First-principles data

Sr3Ti2O6 (space group I4/mmm), (101) surface, 11.5 Å slab
functional: r2SCAN+SOC
vacuum work function: 1.71 eV

BaThSb2 (space group R-3m), (11-20) surface, 6.9 Å slab
functional: DFT (PBEsol)
vacuum work function: 3.47 eV